Computed values

interstitially incorporated Ni in amorphous SnO2, charge +2, Fermi level at mid-gap, mean over cells' lowest sites
functional: r2SCAN meta-GGA
remark: not checked against measurements; a learned potential made the glass; charge or spin leaves the guest in some cells
solution energy referenced to bulk Ni: -3.06 eV
E_sol vs. isolated Ni atom: -7.65 eV

SrTiO3 in the cubic Pm-3m structure with 6.25% of the Ti atoms replaced by Sb (1.0×10²¹ cm⁻³), periodic array of neutral dopants, at the undoped r2SCAN lattice
functional: r2SCAN meta-GGA
remark: not checked against measurements; forms that distort the whole host were lower
SOC-induced change in E_F − E_CBM (undoped host, rigid-band approximation, same electron concentration): 0.010 eV